Calculated properties

MVS run on tetragonal SnCl2F (space group I4/mmm), at 2 GPa finished: electron effective mass m* = 0.30 m0
MACE-MPA-0 (machine-learned potential) run on YbYO4 (space group Cm) (remark: without LO-TO splitting) finished: maximum zone-center phonon frequency (no LO-TO splitting) = 786 cm⁻¹